DFT results

Compound & Case & Functional & Remark & Result \\
\hline
polar o-ZrO2 with 6.25% of the cations replaced by Sn & lattice-matched to the polar phase's (111) plane under +2% biaxial strain, own minimum-energy orientation, cation disorder from a single Zr30Sn2O64 SQS & r2SCAN+rVV10 & - & effective coordination number of Sn 5.9; mean bond length of Sn 2.090 Å; effective coordination number of Zr 6.5; mean bond length of Zr 2.149 Å; effective coordination number of O 3.3; mean bond length of O 2.146 Å \\
a (100) superlattice of anatase TiO2 and SnO2 & 2 and 2 cation planes in turn, stress-free, space group Pmna & r2SCAN+rVV10 & not checked against measurements & effective coordination number of Sn 6; largest displacement of Sn from its ideal site 0.03 Å; largest displacement of O from its ideal site 0.09 Å \\